First-principles data

1. K2S2 (dipotassium disulfide) (space group P-62m, no. 189): HSE06 calculated smallest direct gap 2.95 eV
2. 2H β-gallium monoselenide: vdW-DF3-opt2 formation energy per atom -0.6 eV per atom [expt.: GaSe (phase not stated): formation enthalpy = -35 kcal/mol (298 K, combustion calorimetry)]
3. LaPd2Ge (space group R-3m, no. 166): r2SCAN formation energy per atom -0.8 eV per atom
4. Bi2OS2 (space group P4/nmm, no. 129): rev-vdW-DF2 net magnetization 0.0 μB per atom
5. PbGeSe2 (space group R3m, no. 160): r²SCAN+rVV10 formation energy per atom -0.4 eV per atom
6. RbCdP (space group P63/mmc, no. 194): HSE06 average volume per atom 30 A^3/atom
7. CsAuF2 (space group P4/mmm, no. 123): HSE06 calculated smallest direct gap 5.06 eV
8. AgScS2 (space group C2): r2SCAN (remark: without LO-TO splitting) top zone-centre optical mode 319 1/cm
9. TlSbO3 (space group R-3, no. 148): HSE06 calculated smallest direct gap 3.53 eV
10. SrCu4Ag (space group Cmmm, no. 65): r2SCAN average volume per atom 17 A^3/atom
11. K3NaAu2P2 (space group Pm): HSE06 calculated smallest direct gap 1.42 eV
12. Li3AlF6 (lithium aluminum hexafluoride) (space group R-3c, no. 167): HSE06 calculated smallest direct gap 9.58 eV
13. HoZrSb (space group I4/mmm): r²SCAN+rVV10 formation energy per atom -0.9 eV per atom
14. Ra5Ba3Te8I8 (space group Cm): r²SCAN+rVV10 net magnetization 0.0 μB per atom
15. Bi(C2O4)(OH) (space group Pnma): HSE06 average volume per atom 12 A^3/atom
16. Li2MgGe3 (space group I41/amd): r2SCAN formation energy per atom -0.2 eV per atom
17. SrIn3 (space group Pm-3m): PBEsol D_calc 6.66 g/cc, electronic DOS g(E_F) 0.47 per eV per atom
18. BiSbTeS2 (space group Pnma): r²SCAN+rVV10 average volume per atom 30 A^3/atom
19. Cr(SH)S (space group R3m, no. 160): HSE06 calculated smallest direct gap 3.23 eV
20. LaAgH3 (space group Pm-3m, no. 221): r2SCAN highest Γ-point phonon frequency without LO–TO splitting 1109 1/cm, wavenumber of the softest optical phonon -69 1/cm
21. Y3Fe2Ge3 (space group Cmcm): r2SCAN maximum local moment m_max 2.64 Bohr magnetons, μ_0M_s 0.00 T, unsigned degree of spin polarisation at E_F 0.0 %, energy of the lowest non-ferromagnetic order relative to the ferromagnetic state -52.7 meV per magnetic atom
22. KCrSnSe4 (space group Pm, no. 6): r²SCAN+rVV10 average volume per atom 28 A^3/atom
23. CaLuSe2 (space group I41/amd): r2SCAN D_calc 6.56 g/cc, cohesive energy per atom 4.89 eV per atom, electronic DOS g(E_F) 0.36 per eV per atom
24. MgHfBi (space group I4/mmm, no. 139): r2SCAN average volume per atom 24 A^3/atom
25. Na3PS4 (sodium tetrathiophosphate) (space group I-43m, no. 217): r2SCAN D_calc 2.24 g/cc, cohesive energy per atom 3.35 eV per atom [expt.: density = 2.2 g/cm³ (cubic, approximate value)]
26. Cs2BiReO6 (space group R3, no. 146): HSE06 calculated band gap 3.9 eV
27. Rb2ThO3 (space group C2/m, no. 12): r2SCAN calculated band gap 4.0 eV
28. BaAuTl3 (space group I4mm, no. 107): PBEsol electron-phonon resistivity at 300 K along the direction of highest conductivity 32.89 μΩ cm, electrical resistivity anisotropy ratio (max/min) 2.42, phonon contribution to the electrical resistivity at 77 K (Ziman formula) 9.95 μΩ cm, temperature coefficient of resistivity (TCR) due to electron-phonon scattering at 300 K 0.34 % per K, electron momentum relaxation time at 300 K (Drude model) 4.8 fs, plasma frequency (PBEsol) 5.00 eV
29. LiTlSe (space group P4/nmm, no. 129): r2SCAN net magnetization 0.0 μB per atom
30. CaSnP2S6 (space group Pc): r²SCAN+rVV10 D_calc 3.09 g/cc, formation energy ΔE_cp relative to the most competing phases 4 meV per atom, cohesive energy per atom 3.97 eV per atom
31. CsAc2CuTeS3 (space group Cmcm): r2SCAN D_calc 5.58 g/cc, formation energy ΔE_cp relative to the most competing phases 40 meV per atom, cohesive energy per atom 4.66 eV per atom
32. NaLi2H3 (space group Immm, no. 71): r2SCAN calculated band gap 4.1 eV